| Formula | Space group | System | Theory | Remark | Result |
|---|---|---|---|---|---|
| SiO<sub>2</sub> (amorphous, 4.1 surface OH per nm²) | - | N atom (in a molecule with no bond to the surface; bonded to H and 2 C; accepting an H bond from O) of intact adsorbed HNEtMe, coverage = 0.69/nm2 | PBEsol ΔSCF on r2SCAN+rVV10 geometries | not checked against measurements; one small patch, and a learned potential made the glass; the surface is metastable, as it has a lower form; at best metastable, as a reacted form is lower | core-level N 1s binding-energy shift (relative to N bonded to H and 2 C in gaseous HNEtMe) 0.60 eV |
| slab of GaN with Si<sub>3</sub>N<sub>4</sub>-covered polar faces | - | N atom (bonded to 3 Ga at 1.81 to 1.88 Å; 3.0 Å from the defect's centre; 1.0 Å into the GaN from the interface at the N face (000-1) of GaN) at an N vacancy (charge +1; 3.3 Å into the GaN from the interface at the N face (000-1) of GaN) in a stack | HSE06 ΔSCF | atoms' shifts narrowly missed their lab check; one small model of the interface | core-level N 1s binding-energy shift (relative to the same atom without the defect) 0.74 eV |
| θ-TaN(0001), with a full layer of NH in the places of the next N | - | N atom (in C6H18HfN3; bonded to 2 C and Hf; accepting an H bond from N; one of 3 alike) of the adsorbed product of the step N-H* + Hf(NMe2)4 → N-Hf(NMe2)3* + HNMe2, coverage = 1.12/nm2 | r2SCAN ΔSCF on r2SCAN+rVV10 geometries | not checked against measurements; an idealized termination; the program warned about the relaxation's electronic state; the slab is probably too thin, so it may be 0.4 eV off; the product may have lower forms | core-level N 1s binding-energy shift (relative to N bonded to 2 C and Hf in gaseous Hf(NMe2)4, after adding the adsorbate-free surface's work function) -2.57 eV; initial-state part of the N 1s shift (relative to N bonded to 2 C and Hf in gaseous Hf(NMe2)4, after adding the adsorbate-free surface's work function) -1.04 eV; final-state (screening) part of the N 1s shift (relative to N bonded to 2 C and Hf in gaseous Hf(NMe2)4, after adding the adsorbate-free surface's work function) -1.53 eV |
| wurtzite AlN | P63mc | Ga on Al's site next to Hf on Al's site, charge +1, atom: N with 2 Al at 1.90 Å, 1 Ga at 1.97 Å and 1 Hf at 2.04 Å, 2.0 Å from the defect | r2SCAN ΔSCF | such values missed their lab check | core-level N 1s binding-energy shift (relative to the perfect crystal) 0.75 eV; initial-state part of the N 1s shift (relative to the perfect crystal) 1.06 eV; final-state (screening) part of the N 1s shift (relative to the perfect crystal) -0.31 eV |
| β-Si3N4(0001) with 6.0 OH and 6.0 NH per nm² | - | N atom (in C10H31N5Ta, which has no bond to the surface; bonded to 2 C and Ta; one of 4 alike) of reacted Ta(NMe2)5 (turned into C10H31N5Ta (with H from the slab, with no bond to the surface)), coverage 0.67 per nm² | r2SCAN ΔSCF on r2SCAN+rVV10 geometries | not checked against measurements; the surface is metastable, as it has a lower form; other products may be lower | core-level N 1s binding-energy shift (relative to N bonded to 2 C and Ta in gaseous Ta(NMe2)5, a mean over 5 such atoms) 1.61 eV; initial-state part of the N 1s shift (relative to N bonded to 2 C and Ta in gaseous Ta(NMe2)5, a mean over 5 such atoms) 2.31 eV; final-state (screening) part of the N 1s shift (relative to N bonded to 2 C and Ta in gaseous Ta(NMe2)5, a mean over 5 such atoms) -0.70 eV |
| Si(100)-(2×1) slab with one OH at the same end of every dimer in a row and one H at the opposite end | - | N atom (in a molecule with no bond to the surface; bonded to 2 C) of intact adsorbed 1,2,4-triazole, coverage = 0.85/nm2 | PBEsol ΔSCF on r2SCAN+rVV10 geometries | not checked against measurements; the surface is metastable, as it has a lower form | core-level N 1s binding-energy shift (relative to N bonded to 2 C in gaseous triazole) -1.29 eV |
| bare Ta(110) | - | N atom (in H3NSi3; bonded to 3 Si, and to 2 Ta of the surface) of reacted trisilylamine (split into H3NSi3 (on Ta) and 6 × H (on Ta)), coverage 0.81 per nm² | r2SCAN ΔSCF on r2SCAN+rVV10 geometries | not checked against measurements; other products may be lower | core-level N 1s binding-energy shift (relative to N bonded to 3 Si in gaseous SiH3(NSi2H6), after adding the adsorbate-free surface's work function) -1.14 eV; initial-state part of the N 1s shift (relative to N bonded to 3 Si in gaseous SiH3(NSi2H6), after adding the adsorbate-free surface's work function) 2.15 eV; final-state (screening) part of the N 1s shift (relative to N bonded to 3 Si in gaseous SiH3(NSi2H6), after adding the adsorbate-free surface's work function) -3.29 eV |
| (110) surface of molybdenum with a 2×1 superstructure of oxygen in threefold hollows at half-monolayer coverage | - | N atom (in C9H17N2Zr; bonded to 2 C and Zr, and to Mo of the surface) of reacted ZrCp(NMe2)3 (split into C9H17N2Zr (on Mo and O) and C2H6N (on Mo)), coverage = 0.89/nm2 | r2SCAN ΔSCF on r2SCAN+rVV10 geometries | not checked against measurements; other products may be lower | core-level N 1s binding-energy shift (relative to N bonded to 2 C and Zr in gaseous ZrCp(NMe2)3, a mean over 3 such atoms, after adding the adsorbate-free surface's work function) 0.52 eV; initial-state part of the N 1s shift (relative to N bonded to 2 C and Zr in gaseous ZrCp(NMe2)3, a mean over 3 such atoms, after adding the adsorbate-free surface's work function) 2.60 eV; final-state (screening) part of the N 1s shift (relative to N bonded to 2 C and Zr in gaseous ZrCp(NMe2)3, a mean over 3 such atoms, after adding the adsorbate-free surface's work function) -2.08 eV |
| pristine ruthenium (0001) substrate | - | N atom (bonded to H and 2 C, and to Ru of the surface) of intact adsorbed HNEt2, coverage = 0.99/nm2 | PBEsol ΔSCF on r2SCAN+rVV10 geometries | not checked against measurements | core-level N 1s binding-energy shift (relative to N bonded to H and 2 C in gaseous HNEt2, after adding the adsorbate-free surface's work function) 0.29 eV |
| coherently strained Al<sub>0.25</sub>Ga<sub>0.75</sub>N on GaN(0001) | - | N atom (bonded to 4 Ga at 1.89 to 1.99 Å; 3.2 Å from the defect's centre; 1.6 Å into the GaN from the interface at the Ga face (0001) of GaN) at an N vacancy with added H (charge +2; 1.4 Å into the GaN from the interface at the Ga face (0001) of GaN) in a stack | HSE06 ΔSCF | atoms' shifts narrowly missed their lab check; one small model of the interface; the alloy is an ordered stand-in; the passivant doesn't stay bonded at the defect | core-level N 1s binding-energy shift (relative to the mean line inside the GaN without the defect) 0.95 eV |
| pristine copper (111) substrate | - | N atom (bonded to H, N and C, and to Cu of the surface) of intact adsorbed tBuNHNH2, coverage = 1.14/nm2 | RPBE ΔSCF on r2SCAN+rVV10 geometries | not checked against measurements | core-level N 1s binding-energy shift (relative to N bonded to H, N and C in gaseous tBuNHNH2, after adding the adsorbate-free surface's work function) 0.08 eV |
| Si0.5Ge0.5(100)-(2×1), with one H on each dimer atom | - | N atom (in C6H18N3Ti; bonded to 2 C and Ti; one of 3 alike) of the adsorbed product of the step Si-H* + Ti(NMe2)4 → Si-Ti(NMe2)3* + HNMe2, coverage 0.82 per nm² | r2SCAN ΔSCF on r2SCAN+rVV10 geometries | not checked against measurements; one random arrangement of the alloy; the product may have lower forms | core-level N 1s binding-energy shift (relative to N bonded to 2 C and Ti in gaseous Ti(NMe2)4) 0.05 eV; initial-state part of the N 1s shift (relative to N bonded to 2 C and Ti in gaseous Ti(NMe2)4) 1.38 eV; final-state (screening) part of the N 1s shift (relative to N bonded to 2 C and Ti in gaseous Ti(NMe2)4) -1.33 eV |
| amorphous Al2O3 with 7.2 OH per nm² | - | N atom (bonded to C and Ta; accepting an H bond from O) of intact adsorbed Ta(NtBu)(NEt2)3, coverage 0.45 per nm² | r2SCAN ΔSCF on r2SCAN+rVV10 geometries | not checked against measurements; one small patch, and a learned potential made the glass; the surface is metastable, as it has a lower form; at best metastable, as a reacted form is lower | core-level N 1s binding-energy shift (relative to N bonded to C and Ta in gaseous Ta(NtBu)(NEt2)3) -0.49 eV; initial-state part of the N 1s shift (relative to N bonded to C and Ta in gaseous Ta(NtBu)(NEt2)3) 0.16 eV; final-state (screening) part of the N 1s shift (relative to N bonded to C and Ta in gaseous Ta(NtBu)(NEt2)3) -0.65 eV |
| pristine tungsten (110) substrate | - | N atom (bonded to 3 H, and to W of the surface) of intact adsorbed NH3, coverage = 0.88/nm2 | r2SCAN ΔSCF on r2SCAN+rVV10 geometries | not checked against measurements | core-level N 1s binding-energy shift (relative to N bonded to 3 H in gaseous NH3, after adding the adsorbate-free surface's work function) -0.42 eV; initial-state part of the N 1s shift (relative to N bonded to 3 H in gaseous NH3, after adding the adsorbate-free surface's work function) 3.08 eV; final-state (screening) part of the N 1s shift (relative to N bonded to 3 H in gaseous NH3, after adding the adsorbate-free surface's work function) -3.50 eV |
| hydroxylated wurtzite ZnO(0001), with 5.6 bridging OH per nm² | - | N atom (bonded to 2 C and Si, and to Zn of the surface; one of 2 alike) of intact adsorbed SiMe2(NMe2)2, coverage 0.92 per nm² | PBEsol ΔSCF on r2SCAN+rVV10 geometries | not checked against measurements; the slab has an unscreened polarization field; a bond of the surface opens | core-level N 1s binding-energy shift (relative to N bonded to 2 C and Si in gaseous SiMe2(NMe2)2) -1.37 eV |
| hydroxylated monoclinic HfO2(-111), with 2.3 terminal OH and 2.3 bridging OH per nm² | - | N atom (in C8H20N2OTa; bonded to C and Ta, and to Hf of the surface) of the adsorbed product of the step O-Ta(NtBu)(NEt2)2* + H2O → O-Ta(NtBu)(NEt2)(OH)* + HNEt2 (earlier: Ta(NtBu)(NEt2)3 binds at O-H and loses NEt2 as HNEt2), coverage 0.76 per nm² | r2SCAN ΔSCF on r2SCAN+rVV10 geometries | not checked against measurements; the product may have lower forms | core-level N 1s binding-energy shift (relative to N bonded to C and Ta in gaseous Ta(NtBu)(NEt2)3) -0.07 eV; initial-state part of the N 1s shift (relative to N bonded to C and Ta in gaseous Ta(NtBu)(NEt2)3) 0.91 eV; final-state (screening) part of the N 1s shift (relative to N bonded to C and Ta in gaseous Ta(NtBu)(NEt2)3) -0.98 eV |
| pristine TiN(100) | - | N atom (bonded to 2 C and Zr, and to Ti of the surface; N-C 1.46 Å, N-Zr 2.20 Å, N-surface Ti 2.27 Å) of intact adsorbed ZrCp(NMe2)3, coverage = 0.86/nm2 | r2SCAN ΔSCF on r2SCAN+rVV10 geometries | not checked against measurements | core-level N 1s binding-energy shift (relative to N bonded to 2 C and Zr in gaseous ZrCp(NMe2)3, a mean over 3 such atoms, after adding the adsorbate-free surface's work function) -0.77 eV; initial-state part of the N 1s shift (relative to N bonded to 2 C and Zr in gaseous ZrCp(NMe2)3, a mean over 3 such atoms, after adding the adsorbate-free surface's work function) 1.19 eV; final-state (screening) part of the N 1s shift (relative to N bonded to 2 C and Zr in gaseous ZrCp(NMe2)3, a mean over 3 such atoms, after adding the adsorbate-free surface's work function) -1.96 eV |
| slab of Al<sub>0.25</sub>Ga<sub>0.75</sub>N with SiO<sub>2</sub>-covered polar faces | - | N atom (bonded to 1 Si at 1.74 Å, 1 Al at 2.00 Å and 2 Ga at 2.02 to 2.05 Å; bonded to the added Si; 1.3 Å into the Al0.25Ga0.75N from the interface at the metal face (0001) of Al0.25Ga0.75N) at a Ga dangling bond (backed by three N) with Si in place of the Ga (charge +2; 1.6 Å into the Al0.25Ga0.75N from the interface at the metal face (0001) of Al0.25Ga0.75N) in a stack | HSE06 ΔSCF | atoms' shifts narrowly missed their lab check; one small model of the interface | core-level N 1s binding-energy shift (relative to the mean line inside the Al0.25Ga0.75N without the defect) 1.47 eV |
| gaseous N-methylmethanimine (MeNCH2) | - | N atom (bonded to 2 C), isolated molecule | all-electron r2SCAN ΔSCF on r2SCAN+rVV10 geometries | - | core-level N 1s binding-energy shift (relative to N bonded to 3 H in gaseous NH3) -0.34 eV |
| Si3N4 on Si(001) | - | N atom (bonded to 3 Si at 1.72 to 1.78 Å; 4.2 Å from the defect's centre; 0.3 Å into the amorphous Si3N4 from the interface) at a Si vacancy (charge -1; spin moment 1 μB; 3.8 Å into the Si from the interface) in a stack | HSE06 ΔSCF | atoms' shifts narrowly missed their lab check; one small model of the interface; the mean of any spin-split line; atoms move off their sites | core-level N 1s binding-energy shift (relative to the same atom without the defect) -0.44 eV |
| bare NiSi(010), in the setting Pnma, whose b is the shortest axis | - | N atom (in C2H6N; bonded to 2 C, and to Si and Ni of the surface) of reacted Ta(NMe2)5 (split into C8H24N4Ta (on Ni and Si) and C2H6N (on Ni and Si)), coverage 0.44 per nm² | RPBE ΔSCF on r2SCAN+rVV10 geometries | not checked against measurements; the thin slab distorts; the surface is metastable, as it has a lower form; other products may be lower | core-level N 1s binding-energy shift (relative to N bonded to 2 C and Ta in gaseous Ta(NMe2)5, a mean over 5 such atoms, after adding the adsorbate-free surface's work function) 0.63 eV |
| pristine iridium (111) substrate | - | N atom (in C2H6N; bonded to 2 C, and to 2 Ir of the surface) of the adsorbed product of the step Ti(NMe2)4 → Ti(NMe2)3* + NMe2*, coverage = 0.98/nm2 | PBEsol ΔSCF on r2SCAN+rVV10 geometries | not checked against measurements; the product may have lower forms | core-level N 1s binding-energy shift (relative to N bonded to 2 C and Ti in gaseous Ti(NMe2)4, after adding the adsorbate-free surface's work function) 1.55 eV |
| Al<sub>2</sub>SiO<sub>5</sub>/GaN(0001) interface | - | N atom (bonded to 4 Ga at 1.89 to 2.04 Å; 1.9 Å from the defect's centre; 1.5 Å into the GaN from the interface at the Ga face (0001) of GaN) at a Ga dangling bond (backed by three N) (charge +1; 1.2 Å into the GaN from the interface at the Ga face (0001) of GaN) in a stack | HSE06 ΔSCF | atoms' shifts narrowly missed their lab check; one small model of the interface | core-level N 1s binding-energy shift (relative to the mean line inside the GaN without the defect) 1.05 eV |
| pristine platinum (111) substrate | - | N atom (bonded to 2 C and Hf; one of 2 alike) of intact adsorbed Hf(NMe2)4, coverage = 0.94/nm2 | r2SCAN ΔSCF on r2SCAN+rVV10 geometries | not checked against measurements | core-level N 1s binding-energy shift (relative to N bonded to 2 C and Hf in gaseous Hf(NMe2)4, after adding the adsorbate-free surface's work function) 0.19 eV; initial-state part of the N 1s shift (relative to N bonded to 2 C and Hf in gaseous Hf(NMe2)4, after adding the adsorbate-free surface's work function) 1.92 eV; final-state (screening) part of the N 1s shift (relative to N bonded to 2 C and Hf in gaseous Hf(NMe2)4, after adding the adsorbate-free surface's work function) -1.73 eV |